{"formula": "Cs1 S3 V1", "sg": "P-1, #2", "xc": "DFT (PBEsol)", "volume [Å³/atom]": 26.9}
{"formula": "ordered WAl0.5In0.5O4", "sg": "P-3m1, #164", "xc": "PET-OMat-S (machine-learned potential)", "volume [Å³/atom]": 18.1}
{"formula": "IrSbTe", "sg": "P213", "xc": "DFT (PBEsol)", "volume [Å³/atom]": 21.7}
{"formula": "Au3 Ga2 Pd3", "sg": "P-62m, #189", "xc": "DFT (PBEsol)", "volume [Å³/atom]": 15.5}
{"formula": "PtAg4", "sg": "I4/m", "xc": "HSE06 hybrid DFT", "volume [Å³/atom]": 17.0}
{"formula": "scandium digermanide", "sg": "Cmcm, #63", "xc": "MACE-MPA-0 (machine-learned potential)", "volume [Å³/atom]": 18.7}
{"formula": "ordered RuPdSb0.25As0.75", "sg": "P-43m, #215", "xc": "r2SCAN meta-GGA", "volume [Å³/atom]": 16.5}
{"formula": "Au3 Ba2", "sg": "R-3m, #166", "xc": "r2SCAN+SOC", "volume [Å³/atom]": 31.8}
{"formula": "ordered Ta1.5Nb0.5Ru", "sg": "Amm2, #38", "xc": "r2SCAN+D3(BJ)-ATM+SOC", "volume [Å³/atom]": 16.4}
{"formula": "Be1 Hg4 S1 Te4", "sg": "Cm, #8", "xc": "HSE06 hybrid DFT", "remark": "doubtful: the k-mesh, or the interpolation on it, may be too coarse", "volume [Å³/atom]": 30.7}
{"formula": "Au1 Cu5 Pt6", "sg": "Immm, #71", "xc": "DFT (PBEsol)", "volume [Å³/atom]": 13.7}
{"formula": "Au5 Ta1", "sg": "Amm2, #38", "xc": "r2SCAN meta-GGA", "volume [Å³/atom]": 17.4}